Computed values

## monoclinic HgZn<sub>2</sub>N<sub>6</sub>F<sub>6</sub> [C2/m]
r2SCAN+rVV10 results
lattice constant a: 5.712 Å
lattice constant b: 9.875 Å
density: 4.043 g/cm³
mean distance to the nearest neighbour: 1.690 Å
β of the conventional cell: 93.98 °